Simulation summary

With rev-vdW-DF2//r²SCAN+rVV10, we obtain for Hf(NEtMe)4 adsorbed on Si0.5Ge0.5(100), with OH on each dimer's Si and H on its Ge, on alternate sides of the row (coverage 0.41 per nm², reacted: HfC12H33N4 (with H from the surface, on O)) (remark: not checked against measurements; one random arrangement of the alloy; other products may be lower) a reaction energy for chemisorption from the gas, with reaction at the surface (negative = exothermic) of -2.12 eV.
With r²SCAN molecular dynamics, we obtain for the recoil ejection of Cl from the surface of reconstructed amorphous InGaZnO4 with OH, plus 3.4 HCl per nm² (Cl knocked outward at 0° to the surface normal, no atom higher, 1 Cl-Zn bond to the substrate, 1.16 nm² supercell at 0 K) (remark: not checked against measurements; a learned potential made the glass) an estimated outward translational energy of the desorbed Cl atom after a recoil of 6.663 eV of 1.41 eV.
Calculations on substitutional Si on the Al site at the Al-core 30° Shockley partial in aluminium antimonide (AlSb) (space group F-43m) (Burgers vector 1/6⟨112⟩, line along ⟨110⟩, glide plane (111), core structure: glide set, with its core atoms paired along the line, one defect per 17.5 Å of line) with HSE06 on r²SCAN geometries (remark: not checked against measurements) yield a most stable charge state at the dislocation core with the Fermi level at mid-gap of 1 e, a most stable charge state in the bulk with the Fermi level at mid-gap of 1 e, a charge transition level ε(+1/0) in the bulk, relative to the VBM of 1.47 eV and a charge transition level ε(0/-1) in the bulk, relative to the VBM of 1.53 eV.
With r²SCAN, we obtain for Cd at the C position (Cd_C) in Ta2AlC (space group P63/mmc) an atomic magnetic moment of cadmium of 0 Bohr magnetons, a defect relaxation volume of 21.8 Å3, a shortest cadmium-tantalum distance of 2.48 Å and a shortest cadmium-carbon distance of 3.09 Å.
Calculations on interstitial N in Au (space group Fm-3m) (most stable site, N next to 4 Au, N taken from NH3 with release of H2) with RPBE on rescaled r²SCAN geometries (remark: the same calculation in r2SCAN missed its lab check on heats of solution) yield a heat of solution without zero-point correction of 4.88 eV and a solution energy including r2SCAN zero-point energy of 4.47 eV.
Calculations on gaseous ScCl2(SMe2) (name: dichloro(dimethyl sulfide)scandium) with ωB97M-V//ωB97X-D3(BJ) (remark: not checked against measurements) yield an adiabatic EA (anion relaxes to weakly associated fragments) of 0.60 eV.
Calculations on an O atom (bonded to 1 Si at 1.59 Å and 1 Ga at 1.81 Å with an angle of 137°; 3.1 Å from the defect's centre; 1.1 Å into the amorphous SiO2 from the interface) at interstitial H (charge -1; 1.1 Å into the β-Ga2O3 from the interface) in a stack of amorphous SiO2 on β-Ga2O3(-201) with HSE (remark: one small model of the interface; includes a wider rearrangement of the stack; a lower structure may be missing) yield an O IAO charge (ground state) of -0.87 e.
Calculations on the reaction Co* + 2 Cl* + Hdmae(g) → Co vacancy + CoCl(dmae)(g) + HCl(g) (dmae = 2-dimethylaminoethoxide) at a top Co atom (originally bonded to 5 Cl) on CoCl2(10-14) surface (surface unit cell of 1.49 nm²) with r²SCAN+rVV10 (remark: this method missed its lab check on which materials etch; its electronic state is in doubt) yield an overall reaction energy, normalized per atom removed of 2.71 eV.
Calculations on Pt at the Σ7 (21-30)[0001] symmetric tilt grain boundary in hcp Ru (one solute atom per 0.61 nm²) with RPBE (remark: only its sign in r2SCAN was checked against measurements; the host has moments that may be an artifact) yield a ΔW_sep per solute atom (Rice-Wang), solute at the most stable site of either fracture surface, negative for embrittlement of -0.51 eV.
Calculations on calcium and titanium co-doped Al0.67Sc0.33N, rocksalt phase, at 2.08% and 2.08% of the cation sites, respectively (zero external stress, random alloy modelled by one Al30Sc16TiCaN48 SQS) with r²SCAN (remark: not checked against measurements) yield an a-axis lattice constant of 4.242 Å.
With PBEsol on HSE06 geometries, we obtain for a complex of B at the Mg position and Sc at the Mg position (B_Mg–Sc_Mg) in magnesium monoxide (MgO) (space group Fm-3m) (charge -1, spin 1/2, about Cs symmetry, nucleus: O with 5 Mg at 2.05 to 2.21 Å and 1 Sc at 2.13 Å, 2.96 Å from the atom with the most spin) an a_iso(¹⁷O) of -8.83 MHz, a ¹⁷O anisotropic hfi parameter (A∥ − a)/2 of -4.47 MHz, a ¹⁷O nuclear quadrupole coupling e²Qq/h of -1.20 MHz and a local spin population from Voronoi analysis of 0.033 electrons.
Calculations on a complex of F at the O position and Y at the Zr position (F_O–Y_Zr) in hafnium zirconate (HfZrO4) (space group Pc) (polar orthorhombic phase, Hf and Zr in alternate (001) planes, charge -2, on the O site with 2 Zr at 2.04 to 2.16 Å and 1 Hf at 2.13 Å, atom: Zr with 6 O at 2.10 to 2.42 Å and 1 F at 2.32 Å, 2.3 Å from the defect) with r²SCAN ΔSCF (remark: such values missed their lab check, which had only other elements) yield a Zr 3d core-level binding energy shift from the defect-free crystal of -2.09 eV, an initial-state contribution to the Zr 3d core-level shift relative to the perfect crystal of -1.07 eV and a final-state contribution to the Zr 3d core-level shift relative to the perfect crystal of -1.02 eV.